Calculated properties

## MgPt3Ga3 (R-3), (0001) surface, 11.5 Å film
HSE06 results
work function Φ: 3.77 eV

## rhombohedral YRhAl₄Ge₂ (11-20) surface (R-3m, rhombohedral), slab thickness = 10.2 Å
r2SCAN results
work function Φ: 4.18 eV

## tetragonal NiAl₅ (110) surface (P4/mmm, tetragonal), slab thickness = 5.9 Å
HLE17 results
work function Φ: 5.15 eV

## NiV2S4 (C2/m), (001) surface, 10.4 Å film
HSE06 results
work function Φ: 5.30 eV

## tetragonal NiCu₈ (001) surface (I4/mmm, tetragonal), slab thickness = 5.3 Å
r2SCAN results
work function Φ: 4.71 eV

## orthorhombic Ta₃WRu₂ (001) surface (Imma, orthorhombic), slab thickness = 13.4 Å
PBEsol results
work function Φ: 4.83 eV

## ZrTaSi, (001) slab, ≈7-Å-thick layer with the outermost Zr substituted by Nb, indices in the ordered crystal's lattice basis
mBEEF results
work function Φ: 3.89 eV

## tetragonal HfTiSi (100) surface (P4/nmm, tetragonal), slab thickness = 11.2 Å
r²SCAN+SOC results
work function Φ: 3.96 eV

## LaPdCuSn2 (P21/m), (010) surface, 6.7 Å film
r2SCAN results
work function Φ: 3.98 eV

## tetragonal Zr₂O (001) surface (P4₂/mnm, tetragonal), slab thickness = 6.5 Å
LDA results
work function Φ: 3.48 eV

## SrAu2Ga2Sn (P-3m1), (11-20) surface, 9.0 Å film
r²SCAN+SOC results
work function Φ: 3.78 eV

## Mg2Pd5Al (Pbam), (100) surface, 5.4 Å film
r2SCAN results
work function Φ: 3.97 eV

## cubic IrBiSe (001) surface (P2₁3, cubic), slab thickness = 9.4 Å
PBEsol results
work function Φ: 4.58 eV

## tetragonal Hf₂CN (110) surface (P4/nmm, tetragonal), slab thickness = 6.8 Å
mBEEF results
work function Φ: 2.90 eV

## orthorhombic CrGa₂Sb₂ (010) surface (Ibam, orthorhombic), slab thickness = 11.7 Å
r2SCAN results
work function Φ: 4.70 eV

## Y₂Sb, (001) slab, roughly 8 angstroms thick
HSE06 results
work function Φ: 2.34 eV

## monoclinic In₅Sn₂ (001) surface (C2/m, monoclinic), slab thickness = 22.1 Å
MS-B86bl results
work function Φ: 3.82 eV

## tetragonal Zr₂N (001) surface (I4₁/amd, tetragonal), slab thickness = 11.9 Å
r²SCAN+rVV10 results
work function Φ: 3.32 eV

## ThCr2Si2-type GdIr₂Si₂ (100) surface, slab thickness = 6.1 Å
PBEsol results
remark: not the ground state
work function Φ: 4.41 eV

## CaScSe₂, (100) slab, thickness ≈ 8 Å, indexed as {110} in the underlying cubic cell, Sr substituted for the outermost Ca
r2SCAN results
work function Φ: 2.51 eV

## BaSr, (001) film, about 10 Å thick
PBEsol+SOC results
work function Φ: 2.45 eV

## monoclinic Ta₆WC₇ (100) surface (C2/m, monoclinic), slab thickness = 9.8 Å
r²SCAN+SOC results
work function Φ: 3.77 eV

## tetragonal Y₅GaAl₄ (110) surface (P4/mmm, tetragonal), slab thickness = 10.1 Å
HSE06 results
work function Φ: 3.31 eV

## ZrNb2Mo (P4/mmm), (110) surface, 9.1 Å film
HSE06 results
work function Φ: 4.31 eV

## SrZn2AlSi (I4mm), (100) surface, 8.5 Å film
r2SCAN results
work function Φ: 3.54 eV

## tetragonal HfNbSn (100) surface (I4/mmm, tetragonal), slab thickness = 8.0 Å
HSE06 results
work function Φ: 4.38 eV

## trigonal Ti₂CoNi₂Si₄ (11-20) surface (P3m1, trigonal), slab thickness = 7.7 Å
BEEF-vdW results
work function Φ: 4.56 eV

## CrAl12, (001) film, about 8 Å thick, with Si for the outermost Al
PBEsol results
work function Φ: 4.38 eV

## trigonal Ag₂RhBr₆ (P-31m, trigonal), 2D form, thickness of 2 layers
HSE06+D3(BJ) results
work function Φ: 6.93 eV

## trigonal PdNi₃GeSi (11-20) surface (P3m1, trigonal), slab thickness = 4.0 Å
HSE06 results
work function Φ: 4.99 eV

## orthorhombic NbPdSi (010) surface (Pnma, orthorhombic), slab thickness = 5.6 Å
r²SCAN+D3(BJ)-ATM results
work function Φ: 4.47 eV

## NbAu₄, (0001) slab, thickness ≈ 12 Å, indexed as {111} in the underlying cubic cell, Hg substituted for the outermost Au
r2SCAN results
work function Φ: 4.28 eV